Computed values

Formula; Theory; Remark; Log10 of the forward rate constant in s⁻¹ (200 °C); Log10 of the forward rate constant in s⁻¹ (300 °C); Log10 of the forward rate constant in s⁻¹ (400 °C); Log10 of the backward rate constant in s⁻¹ (300 °C, per site at unit coverages)
the reaction RuH(PF2)2* → Ru(PF2)2* + H* on Ru(0001); harmonic transition-state theory on rev-vdW-DF2; "this method missed its lab check on barriers; no saddle, as the path falls straight to the products"; 13.0; 13.0; 13.0; 11.7